DFT results

amorphous HfO2 with 6.7 OH per nm², (cyclopentadienyl)tris(dimethylamido)zirconium adsorbed on a full inhibitor layer of butanethiol (bound by BuSH + OH* → C4H9S* + H2O; 3.3 per nm²), 1.19 nm² cell, gas at 10 Pa | transition-state theory on HSE06-D3(BJ)//r2SCAN+rVV10 (remark: not checked against measurements; one patch of a glass that a learned potential made; with estimated vibrations) | log10 of the equilibrium site occupancy (fraction of sites) by the intact molecule at 250 °C, neglecting reactions -8.0
product state of O-H* + MoO<sub>2</sub>(acac)2 → O-MoO<sub>2</sub>(acac)* + Hacac on a-TiO<sub>2</sub> at 4.1 OH nm⁻², H2 adsorbed, at a gas pressure of 10 Pa, in a 1.46 nm² simulation cell | transition-state theory on ωB97M-V//r2SCAN+rVV10 (remark: not checked against measurements; one patch of a glass that a learned potential made; the precursor's own reaction is doubtful) | log10 of the equilibrium site occupancy (fraction of sites) by the intact molecule at 250 °C, neglecting reactions -8.0
clean (111) facet of Pt, HfCl4 adsorbed on a full inhibitor layer of butylphosphonic acid (bound by BuPO3H2 → PC4H10O3* + ½ H2; 4.8 per nm²), at a gas pressure of 10 Pa, in a 1.67 nm² simulation cell | transition-state theory on optB88-vdW//r2SCAN+rVV10 (remark: not checked against measurements; with estimated vibrations) | log10 of the equilibrium site occupancy (fraction of sites) by the intact molecule at 250 °C, neglecting reactions -4.5
clean (0001) facet of Ru, trihydrido(trimethylamine)aluminium adsorbed on a full inhibitor layer of (dimethylamino)trimethylsilane (bound by SiMe3(NMe2) → SiC5H14N* + ½ H2; 1.9 per nm²), less one molecule per cell,, at a gas pressure of 10 Pa, in a 1.57 nm² simulation cell | transition-state theory on rev-vdW-DF2//r2SCAN+rVV10 (remark: not checked against measurements; with estimated vibrations) | log10 of the equilibrium site occupancy (fraction of sites) by the intact molecule at 250 °C, neglecting reactions 0.0
(110)-oriented W with a (2×1) superstructure of O in threefold hollows (one O per two surface W atoms), bis(cyclopentadienyl)ruthenium adsorbed, at a gas pressure of 10 Pa, in a 1.13 nm² simulation cell | transition-state theory on rev-vdW-DF2//r2SCAN+rVV10 (remark: not checked against measurements) | log10 of the equilibrium site occupancy (fraction of sites) by the intact molecule at 250 °C, neglecting reactions -7.0
hydroxylated hexagonal La2O3(0001), with 10.0 OH per nm², bis(ethylcyclopentadienyl)ruthenium adsorbed on a full inhibitor layer of aniline (bound by aniline + OH* → C6H6N* + H2O; 3.3 per nm²), less one molecule per cell,, 1.20 nm² cell, gas at 10 Pa | transition-state theory on rev-vdW-DF2//r2SCAN+rVV10 (remark: not checked against measurements; the slab has a lower form; the surface has many forms, and lower ones may exist; with estimated vibrations) | log10 of the equilibrium site occupancy (fraction of sites) by the intact molecule at 250 °C, neglecting reactions -7.5
bare Cu(111), (cyclopentadienyl)trimethoxohafnium adsorbed on a full inhibitor layer of acetic acid (bound by AcOH → C2H3O2* + ½ H2; 6.7 per nm²), 1.48 nm² cell, gas at 10 Pa | transition-state theory on optB88-vdW//r2SCAN+rVV10 (remark: not checked against measurements; with estimated vibrations) | log10 of the equilibrium site occupancy (fraction of sites) by the intact molecule at 250 °C, neglecting reactions -9.4
clean TiN(100) surface, MoO2Cl2 adsorbed on a full inhibitor layer of benzaldehyde (bound by benzaldehyde → benzaldehyde*; 2.2 per nm²), at a gas pressure of 10 Pa, in a 1.78 nm² simulation cell | transition-state theory on optB88-vdW//r2SCAN+rVV10 (remark: not checked against measurements; its electronic state is in doubt; with estimated vibrations) | log10 of the equilibrium site occupancy (fraction of sites) by the intact molecule at 400 °C, neglecting reactions -2.9